CrIr [P4/mmm, No. 123] by DFT-r2SCAN (remark: doubtful: a missing or small moment may come from starting with too little spin, or none) => DOS near EF (about ±0.2 eV) 0.831 states/eV per atom, mean Fermi speed 4.521 10⁵ m/s, Voigt–Reuss–Hill shear modulus 191.4 GPa, Young's modulus (Voigt–Reuss–Hill average) 482.7 GPa, elastic constant C11 704.7 GPa, elastic constant C12 79.76 GPa
Fe4Cd3Ge [P4/mmm, No. 123], cell parameters taken from Fe4Al3Ge by DFT-HSE06 => DOS near EF (about ±0.2 eV) 0.234 states/eV per atom, spin polarization near EF -19.65 %, maximum site-projected spin moment 2.980 μB
Hf2TaS2Se4 [P3m1, No. 156] by DFT (LDA) => DOS near EF (about ±0.2 eV) 0.313 states/eV per atom
Fe6CGe2 [P-62m, No. 189] by AM05 => DOS near EF (about ±0.2 eV) 0.769 states/eV per atom, spin polarization near EF -64.91 %, maximum site-projected spin moment 2.083 μB
Co2ZrSi2 [I4/mmm, No. 139], -2% [100] uniaxial strain by DFT-HSE06 => DOS near EF (about ±0.2 eV) 0.285 states/eV per atom
WRu3CoSi5 [P4mm, No. 99] by DFT-PBEsol => DOS near EF (about ±0.2 eV) 0.476 states/eV per atom
Sc4RhPt2Pd [R-3m, No. 166] by DFT-PBEsol => DOS near EF (about ±0.2 eV) 0.607 states/eV per atom
V3Mn3Sb2 [R32, No. 155] by DFT-r2SCAN (remark: doubtful: a missing or small moment may come from starting with too little spin, or none) => DOS near EF (about ±0.2 eV) 0.917 states/eV per atom
Y4Zn3Ga [R-3m], +3.6% uniaxial strain along [1-100] by DFT-r2SCAN => DOS near EF (about ±0.2 eV) 0.767 states/eV per atom, strain energy per atom 8.793 meV per atom, uniaxial stress (+ tensile, − compressive) 3.507 GPa
WReSe4, 2D form by DFT-PBEsol => DOS near EF (about ±0.2 eV) 0.372 states/eV per atom
Zr5Rh4Co [P4/mmm], on the lattice of Ti5Rh4Co by WC => DOS near EF (about ±0.2 eV) 0.849 states/eV per atom
NaLaTa2O6 [Fm-3m] by SCAN => DOS near EF (about ±0.2 eV) 0.280 states/eV per atom
Ti3SiB [Cmcm, No. 63], cell parameters taken from Ti3SiC by r2SCAN+SOC => DOS near EF (about ±0.2 eV) 0.610 states/eV per atom
silver oxide [R-3m, No. 166], biaxially strained by +3.6% in the (0001) plane by SOGGA11 => DOS near EF (about ±0.2 eV) 0.655 states/eV per atom, strain energy per atom 5.228 meV per atom, half-trace of the in-plane stress tensor (compression negative) 1.919 GPa
W3Pt [Pm-3n, No. 223] by DFT-PBEsol => DOS near EF (about ±0.2 eV) 0.897 states/eV per atom, Voigt–Reuss–Hill shear modulus 112.4 GPa, Young's modulus (Voigt–Reuss–Hill average) 302.2 GPa, elastic constant C11 622.4 GPa, elastic constant C12 174.4 GPa, elastic constant C44 68.07 GPa
LaSc2Si4 [Immm, No. 71] by rSCAN => DOS near EF (about ±0.2 eV) 0.418 states/eV per atom
CaTlO3 [Pm-3m, No. 221] by DFT-PBEsol => DOS near EF (about ±0.2 eV) 0.229 states/eV per atom, Voigt–Reuss–Hill shear modulus 41.86 GPa, Young's modulus (Voigt–Reuss–Hill average) 112.4 GPa, elastic constant C11 227.2 GPa, elastic constant C12 64.30 GPa, elastic constant C44 25.90 GPa
TiCo [Pm-3m, No. 221], -2.4% [111] uniaxial strain by LDA (VWN) => DOS near EF (about ±0.2 eV) 1.340 states/eV per atom, mean Fermi speed 3.300 10⁵ m/s
Mg2LaPt [Cmcm, No. 63] by r2SCAN+SOC => DOS near EF (about ±0.2 eV) 0.506 states/eV per atom
Nb3Si2 [P4/mbm, No. 127], biaxially strained by -1.6% in the (100) plane by DFT-r2SCAN => DOS near EF (about ±0.2 eV) 0.628 states/eV per atom, strain energy per atom 9.647 meV per atom, half-trace of the in-plane stress tensor (compression negative) -6.101 GPa
Zr2NiBiP [P63/mmc] by DFT-PBEsol => DOS near EF (about ±0.2 eV) 0.815 states/eV per atom
Zr2I5F [Amm2, No. 38] by vdW-DF3-opt2 => DOS near EF (about ±0.2 eV) 0.217 states/eV per atom
CsRbCu4As2 [Pmm2, No. 25] by DFT-r2SCAN => DOS near EF (about ±0.2 eV) 0.134 states/eV per atom
niobium monosulfide [P-6m2, No. 187], biaxially strained by +0.75% in the (0001) plane by DFT-PBEsol => DOS near EF (about ±0.2 eV) 0.605 states/eV per atom, mean Fermi speed 5.735 10⁵ m/s, strain energy per atom 1.754 meV per atom, half-trace of the in-plane stress tensor (compression negative) 2.377 GPa
BaCaZn2 [R3m, No. 160] by DFT-PBEsol => DOS near EF (about ±0.2 eV) 0.873 states/eV per atom, mean Fermi speed 3.097 10⁵ m/s, Voigt–Reuss–Hill shear modulus 9.35 GPa, Young's modulus (Voigt–Reuss–Hill average) 24.32 GPa, elastic constant C11 45.60 GPa, elastic constant C12 15.54 GPa
NiAu8 [I4/mmm, No. 139], -1% [100] uniaxial strain by BEEF-vdW => DOS near EF (about ±0.2 eV) 0.372 states/eV per atom
SbGaH6 [Fm-3m, No. 225] by DFT (LDA) => DOS near EF (about ±0.2 eV) 0.108 states/eV per atom
WMn2Ni [P4/mmm, No. 123] by r2SCAN-L => DOS near EF (about ±0.2 eV) 0.796 states/eV per atom, mean Fermi speed 3.135 10⁵ m/s, spin polarization near EF -22.79 %, maximum site-projected spin moment 1.360 μB
Co2Pt2Ni3 [Cmmm, No. 65] by r2SCAN-L => DOS near EF (about ±0.2 eV) 1.004 states/eV per atom, spin polarization near EF -70.05 %, maximum site-projected spin moment 1.904 μB
SnPd2Te3Se3 [P3m1, No. 156] by rev-vdW-DF2 => DOS near EF (about ±0.2 eV) 0.503 states/eV per atom
lithium ozonide [Imm2, No. 44] by MS0 => DOS near EF (about ±0.2 eV) 0.199 states/eV per atom, mean Fermi speed 3.373 10⁵ m/s
VPd6In [P4/mmm, No. 123] by DFT (LDA) => DOS near EF (about ±0.2 eV) 0.576 states/eV per atom, spin polarization near EF 34.80 %, maximum site-projected spin moment 0.320 μB